DFT results

At the r2SCAN on HSE06 geometries level, Mg-site vanadium in magnesium monoxide (charge 0, spin 3/2, about Oh symmetry) shows a spin population summed over all Mg atoms of 0.04 electrons, a spin population summed over all O atoms of 0.30 electrons and a spin population summed over all V atoms of 2.65 electrons.